Calculated properties

Calculations on Sn on Si's site next to Te on Si's site in diamond cubic Si in Fd-3m (charge +1, spin 1/2, about C3v symmetry, nucleus: Si with 4 Si at 2.35 to 2.36 Å, 4.47 Å from the atom with the most spin, mean of 3 alike) with PBEsol on HSE06 geometries (remark: probably depends on the cell's size; the isotropic part lacks core polarization) yield an isotropic part of the ²⁹Si hyperfine tensor of -19.6 MHz and an axial component b of the ²⁹Si hyperfine tensor (A∥ = a + 2b) of 0.07 MHz.

Calculations on the Ir_Si defect in 4H-SiC (4H polytype, charge -1, spin 1, on the hexagonal site of Si, about Cs symmetry, nucleus: Si with 4 C at 1.85 to 1.90 Å, 3.08 Å from the atom with the most spin, mean of 2 alike) with r²SCAN on HSE06 geometries (remark: the ground state is unsure; the isotropic part lacks core polarization) yield an isotropic part of the ²⁹Si hyperfine tensor of -11.5 MHz and an axial component b of the ²⁹Si hyperfine tensor (A∥ = a + 2b) of -0.52 MHz.

With DD-PBE0 on HSE06 geometries, we obtain for the Mn_i defect in zinc-blende SiGe (an ordered alloy, charge +2, spin 5/2, about Td symmetry, nucleus: Si with 4 Ge at 2.40 to 2.47 Å and 1 Mn at 2.51 Å, 2.51 Å from the atom with the most spin, mean of 4 alike) (remark: the isotropic part lacks core polarization) an isotropic part of the ²⁹Si hyperfine tensor of 3.58 MHz and an axial component b of the ²⁹Si hyperfine tensor (A∥ = a + 2b) of 1.05 MHz.